Simulation summary

In2 Mg1 (P-62m), (10-10) surface plane, 9.7 Å film
functional: r²SCAN
mean distance to the nearest neighbour: 3.026 Å
distance between the film's outermost nuclei: 8.103 Å
shortest distance between two atoms: 3.002 Å

MgAgAs-type ErNiSb, (110) surface plane, 4.4 Å film
functional: GGA-PBEsol
mean distance to the nearest neighbour: 2.525 Å
distance between the film's outermost nuclei: 2.525 Å
shortest distance between two atoms: 2.515 Å

Ge2 Pd2 Th1 (I4/mmm), (100) surface plane, 4.3 Å film
functional: r²SCAN
mean distance to the nearest neighbour: 2.603 Å
distance between the film's outermost nuclei: 2.789 Å
shortest distance between two atoms: 2.515 Å

Cr1 Ge1, thin film exposing the (10-10) face, about 12 Å thick, with Sn for the outermost Ge
functional: GGA-PBEsol
mean distance to the nearest neighbour: 2.425 Å
height between the outermost atoms: 10.82 Å
distance from a replaced site to the nearest atom of the rest of the film: 2.648 Å

Rh1 V4 (C2/m), (010) surface plane, 4.1 Å film
functional: r²SCAN
mean distance to the nearest neighbour: 2.307 Å
distance between the film's outermost nuclei: 1.959 Å
shortest distance between two atoms: 2.269 Å

BaCaZn, (100) film, about 14 Å thick (on the ordered crystal's own axes), with Cd for the outermost Ca
functional: GGA-PBEsol
mean distance to the nearest neighbour: 3.129 Å
height between the outermost atoms: 11.62 Å
distance from a replaced site to the nearest atom of the rest of the film: 2.785 Å

MnCo4 (I4/m), (110) surface, 7.7 Å film
functional: r²SCAN
mean distance to the nearest neighbour: 2.378 Å
distance between the film's outermost nuclei: 6.704 Å
shortest distance between two atoms: 2.291 Å

BiAlTe3 (P21/m), (001) surface, 21.4 Å film
functional: HSE
mean distance to the nearest neighbour: 2.741 Å
distance between the film's outermost nuclei: 19.59 Å
shortest distance between two atoms: 2.543 Å